Computed values

A (11-20)-oriented surface of ordered Mg0.5Zn0.5O [R3m, rhombohedral] (6.5 Å thin film) was studied in r2SCAN, where its E_vac − E_VBM equals 5.6 eV.